First-principles data

triclinic Pd2TeSeS2 (P1, triclinic) (P1 order with 44% unlike pairs) was studied in TM (remark: doubtful: it includes the strain energy of another functional's geometry), where its energy relative to the P21 order equals -9.215 meV/atom.

triclinic CoPtAl2 (P1, triclinic) was studied in hybrid DFT (HSE06) (remark: doubtful: it includes the strain energy of another functional's geometry), where its energy relative to the P21 order equals 24.64 meV/atom.